First-principles data

According to HISS, iron incorporated on the magnesium sublattice in periclase (magnesium oxide) (total spin moment of 5 μB in the +1 charge state and 4 μB in the 0 charge state) has a ΔQ (+1/0) of 1.14 amu^½ Å and a ΔR_max between charge states +1 and 0 of 0.12 Å. At the HSE06 on r2SCAN+rVV10 geometries level, wurtzite-structure ZnO containing 16.7 at.% sodium and 16.7 at.% boron relative to total cations (cell and ions relaxed to zero stress, single Zn32Na8B8O48 SQS cell) (remark: this method missed its lab check) shows a calculated energy band gap (counting any defect levels) of 2.48 eV. According to transition-state theory on HSE06//r2SCAN+rVV10 with r2SCAN+rVV10's prefactor, a single antimony adatom on a bare InP(110) surface (remark: the same calculation in r2SCAN+rVV10 missed its lab check on barriers) has a per-path rate constant for hopping in the lowest-barrier direction at 25 °C of 280000 s⁻¹, a per-path rate constant for hopping in the lowest-barrier direction at 100 °C of 6.7e+06 s⁻¹, a per-path rate constant for hopping in the lowest-barrier direction at 250 °C of 2.5e+08 s⁻¹ and a per-path rate constant for hopping in the lowest-barrier direction at 400 °C of 1.9e+09 s⁻¹. According to r2SCAN + T-matrix and Boltzmann transport, substitutional iodine in diamond (carbon) (q = +2, 1 unpaired spin, defect density 1e20 cm⁻³, without phonon-carrier scattering) (remark: this method missed its lab check on dopants that give free carriers; leaves out scattering by the defect's spin or reorientation) has a ⟨τph-def⁻¹⟩ at 4 THz of 49 ns⁻¹, a ⟨τph-def⁻¹⟩ at 6 THz of 660 ns⁻¹, a ⟨τph-def⁻¹⟩ at 8 THz of 150 ns⁻¹, a ⟨τph-def⁻¹⟩ at 12 THz of 170 ns⁻¹, a ⟨τph-def⁻¹⟩ at 16 THz of 180 ns⁻¹ and a ⟨τph-def⁻¹⟩ at 24 THz of 160 ns⁻¹. According to RPBE//r2SCAN+rVV10, the reaction H2Se(g) → SeH* + H* (dissociative adsorption; SeH goes to the Ga atom and H to the Sb atom) at two bonded surface atoms (bare Ga and bare Sb) on clean (110)-oriented GaSb surface (lateral cell area of 1.58 nm²) (remark: not checked against measurements) has an E_ads before reaction (negative = bound) of -0.22 eV and a ΔE_rxn from the separated reactants to the product of -0.36 eV. According to HSE06 + one-dimensional multiphonon theory, yttrium incorporated on the silicon sublattice in 4H-silicon carbide (k configuration on the Si sublattice, M(q = 0) = 1 μ_B, M(q = -1) = 0 μ_B) (remark: from an extrapolated curve; other routes probably dominate; such values missed their lab check badly, and real capture can be far faster) has a direct multiphonon-emission cross section for valence-band hole capture at 300 K, q = -1 of 9.1e-15 cm², a direct multiphonon-emission cross section for valence-band hole capture at 150 K, q = -1 of 1.3e-14 cm², a direct multiphonon-emission cross section for valence-band hole capture at 450 K, q = -1 of 8.6e-15 cm², a direct multiphonon hole capture coefficient at 300 K for the defect in charge state -1 of 8.3e-08 cm³/s and an activation energy of the hole capture cross section near 300 K for charge state -1 of -0.01 eV. At the DFT-r2SCAN level, germanium incorporated on the tantalum sublattice in hexagonal Ta2AlC (space group P63/mmc) shows a Ge site moment, m(Ge) of 0 μ_B, a relaxation volume of 3.2 Å3, a d_min(Ge-Al) of 2.52 Å, a d_min(Ge-C) of 2.90 Å and a d_min(Ge-Ta) of 3.14 Å. According to DFT-r2SCAN, GaN in the flat-layer P6_3/mmc-type hexagonal structure (planarity imposed), with Mg on 16.7% and Zr on 16.7% of cation sites (in-plane lattice fixed to that of wurtzite (0001) at +2% biaxial strain, one Ga32Mg8Zr8N48 special quasirandom structure) (remark: the same calculation in HSE06 missed its lab check) has a calculated energy band gap (counting any defect levels) of 1.69 eV. According to DFT-r2SCAN, an O atom (bonded to 3 In and 1 Ga; 3.63 Å from the defect) at interstitial H (charge -1; as H on metal; nearest metals In at 1.9 Å, In at 2.0 Å, In at 2.3 Å, Ga at 3.2 Å and In at 3.3 Å) in a-InGaO (In:Ga = 2:1) (remark: not checked against measurements; a learned potential made the glass; usually not the lowest form at this charge; without the cell's charged background, about 0.2 eV higher per unit of positive charge; with the core hole its sign may differ) has an initial-state O 1s core-level binding energy shift relative to the O average in the defect-free film of -0.08 eV and an O 1s binding energy shift in the initial-state approximation, relative to the same atom without the defect of -0.03 eV. According to r2SCAN+rVV10, a surface O atom (bonded to Si, and to Hf of the adsorbate; 0.4 Å below the adsorbate-free surface's top heavy atom) beside the adsorbed product of the step O-Hf(NEtMe)3* + O → O-HfO(NEtMe)2* + NEtMe (earlier: Hf(NEtMe)4 binds at O-H and loses NEtMe as HNEtMe) on (101)-oriented α-cristobalite SiO2 with a single-silanol surface concentration of 4.9 × 10¹⁴ cm⁻² (surface coverage 0.61 nm⁻²) (remark: the product may have lower forms) has a bonded O–Si distance of 1.60 Å and a length of the O-Hf bond to the adsorbed species of 2.00 Å. According to ωB97X-D3(BJ), the reactant-side complex (gas-phase protolysis, Sn(OH)Cl3 + H2O → Sn(OH)2Cl2 + HCl) (2S+1 = 1) has a S − S(separated reactants) at 298 K and 1 bar of -148.3 J/(mol K) and a sum of Hirshfeld atomic charges Σq over the fragment from reactant 1 of -0.18 e. According to B3LYP-D4/C-PCM, TS2 of the aqueous SiF3-OSiH3 + F⁻ reaction (Si–O cleavage, cluster model of SiO2) (4 further explicit waters, etchant at 1 mol/L, associative path; at this point: Si-O forms) has an interatomic distance r(Si-O) for the bond to the departing group of 1.682 Å, an imaginary frequency magnitude of 69 cm⁻¹, a bond-forming Si–O distance of 2.859 Å and an angle of the bond being formed to the leaving-group bond of 76 °.